Simulation summary

harmonic transition-state theory on r²SCAN+rVV10//rev-vdW-DF2 gives HF(ads) → F(ads) + H(ads) on Ru(0001) with 9.8 F atoms per nm² preadsorbed (surface cell area 1.02 nm²) (remark: the same calculation in rev-vdW-DF2 missed its lab check on clean surfaces' barriers; the barrier may be too high, as the path starts above the reactants' lowest state; the layer rearranges into a higher form than its reference, and a lower one may exist) a base-10 logarithm of the per-site reverse rate constant in s⁻¹ at 300 °C and unit coverages of 2.1 and a log10 of the reactive sticking coefficient at 300 °C, neglecting site blocking by the layer of -8.9.
harmonic transition-state theory on RPBE//rev-vdW-DF2 gives the reaction of adsorbed Zn(C₂H₅)₂ with adsorbed MoOF₄ to form adsorbed Zn(C₂H₅)₂F and MoOF₃ on Mo(110) (remark: a bond is so stretched that an adsorbate may be little more than its pieces; the barrier may be too low, as DFT didn't follow the whole path) a base-10 logarithm of the per-site reverse rate constant in s⁻¹ at 300 °C and unit coverages of 3.4.
harmonic transition-state theory on rev-vdW-DF2 gives HCO* → CH* + O* on the Si-terminated tetragonal MoSi₂(112) surface (remark: this method missed its lab check on barriers; the surface itself rearranges) a base-10 logarithm of the per-site reverse rate constant in s⁻¹ at 300 °C and unit coverages of -6.3.